Computed values

* orthorhombic BaSnS3 (space group Cmcm, no. 63): r2SCAN meta-GGA volume per atom 24.8 Å^3/atom
* cubic VFeCoGa (space group F-43m, no. 216), uniaxial strain ε = -0.8% along [001]: r2SCAN meta-GGA (remark: doubtful) volume per atom 11.6 Å^3/atom